Simulation summary

rVV10 predicts that Pb substituting for Ga in Zr2GaSb3 (P-4m2) (1 in 4) has a density of states within about 0.4 eV of the Fermi level of 0.417 states/eV per atom.
DFT-PBEsol gives Ge substituting for Al (site 2 of 8) in Al$_{12}$NbZr$_3$ (P4mm) (1 out of 24) a density of states within about 0.4 eV of the Fermi level of 0.329 states/eV per atom.
r2SCAN+rVV10 predicts that Ti substituting for vanadium in TaVO$_4$ (I-4m2) (1 out of 5) has a density of states within about 0.4 eV of the Fermi level of 0.173 states/eV per atom, a spin polarisation near the Fermi level of 79.56 %, a net spin moment of the cell of 8.799 μB and a largest spin moment on one atom of 1.751 μB.
PBEsol+SOC predicts that Al$_3$CoSc$_4$ (P4/mmm) has a density of states within about 0.4 eV of the Fermi level of 0.525 states/eV per atom, a largest spin moment on one atom of 0.915 μB and a largest orbital moment on one atom, in size of 0.047 μB.
HSEsol predicts that Hf substituting for Zr (site 1 of 2) in NiZrSi (Imm2) (1 out of 8) has a density of states within about 0.4 eV of the Fermi level of 0.436 states/eV per atom.
DFT-PBEsol gives Pd substituting for Cu (site 1 of 2) in Cu$_4$Ag$_3$ (R3) (1 out of 16) a density of states within about 0.4 eV of the Fermi level of 0.291 states/eV per atom.
rev-vdW-DF2 predicts that Ti substituting for Nb in NbHf$_2$C$_3$ (P-3m1) (1 out of 4) has a density of states within about 0.4 eV of the Fermi level of 0.236 states/eV per atom.
DFT-r2SCAN gives AgAuMg$_2$ (Fm-3m) a density of states within about 0.4 eV of the Fermi level of 0.263 states/eV per atom.
DFT-HSE06 gives Ba substituting for Mg in Rh$_2$Mg (Fd-3m) (1 out of 8) a density of states within about 0.4 eV of the Fermi level of 0.559 states/eV per atom.
DFT-HSE06 gives B substituting for O in cubic perovskite FeSrO$_3$ (Pm-3m) (1 out of 24) a density of states within about 0.4 eV of the Fermi level of 0.029 states/eV per atom, a spin polarisation near the Fermi level of 99.97 %, a net spin moment of the cell of 37 μB and a largest spin moment on one atom of 4.046 μB.
vdW-DF gives a neutral Au vacancy in ScNi2Au (P4/mmm) (32-atom cell) (remark: doubtful) a density of states within about 0.4 eV of the Fermi level of 0.186 states/eV per atom.
DFT-PBEsol gives a neutral Zr-site vacancy in Ir$_4$ZrMg$_3$ (Im-3m) (supercell size: 32 atoms) (remark: doubtful: the average over energy may be far from the value at the Fermi level itself, and can even change the other way) a density of states within about 0.4 eV of the Fermi level of 0.639 states/eV per atom.